We ran DD-RSH-CAM on interstitial Li in BN (space group F-43m) and found that its distance from the Li atom to its nearest neighbour, N (charge +1) is 1.61 Å.

We ran HSE06 on interstitial Li in wurtzite GaN (space group No. 186) and found that its distance from the Li atom to its nearest neighbour, N (charge +1) is 1.94 Å.

When Li on Al's site in wurtzite AlN (space group P63mc) is calculated with r2SCAN (remark: this charge state isn't settled), the distance from the Li atom to its nearest neighbour, N (charge 0) is 1.93 Å and the displacement of the Li atom from the lattice site (charge 0) is 0.10 Å.

We ran DD-RSH-CAM on Li incorporated on the Si sublattice in α-Si3N4 (space group No. 159) (Wyckoff position 6c, coordinated by 4 N at an average distance of 1.74 Å) (remark: this charge state isn't settled) and found that its distance from the Li atom to its nearest neighbour, N (charge +3) is 1.92 Å, its displacement of the Li atom from the lattice site (charge +3) is 2.14 Å, its distance from the Li atom to its nearest neighbour, N (charge 0) is 1.86 Å, its displacement of the Li atom from the lattice site (charge 0) is 1.18 Å, its distance from the Li atom to its nearest neighbour, N (charge -1) is 1.81 Å and its displacement of the Li atom from the lattice site (charge -1) is 0.82 Å.